Simulation summary

- BN in F-43m, C on B's site next to O on N's site, charge +1, spin 1/2, about C3v symmetry, nucleus: B with 4 N at 1.54 to 1.58 Å, 2.33 Å from the atom with the most spin, mean of 3 alike: HSE nuclear quadrupole coupling constant of ¹¹B 0.53 MHz, EFG asymmetry (Vxx − Vyy)/Vzz 0.40, ∫(ρ↑ − ρ↓) dV over the atom's Voronoi cell 0.025 electrons, s-orbital spin population in the atom's PAW sphere 0.005 electrons, Np↑ − Np↓ in the atom's PAW sphere 0.012 electrons